Calculated properties

[a model fitted to full electron-phonon transport (PBEsol, on bands fitted to HSE06's)] InRbTe₂ in I4/mcm, tetragonal, carriers: electrons: best power factor with electrons, as a mean over directions, by a model fitted to full matrix elements = 5.1 μW/(cm K²)
[a model fitted to full electron-phonon transport (PBEsol, on bands fitted to HSE06's)] Mg6SbPN2 in P4/mmm, carriers: electrons: best power factor with electrons, as a mean over directions, by a model fitted to full matrix elements = 26 μW/(cm K²)
[a model fitted to full electron-phonon transport (PBEsol, on bands fitted to HSE06's, with spin-orbit coupling)] ZnAg₂TeI₂ in P3m1, trigonal, carriers: electrons: best power factor with electrons, as a mean over directions, by a model fitted to full matrix elements = 7.2 μW/(cm K²)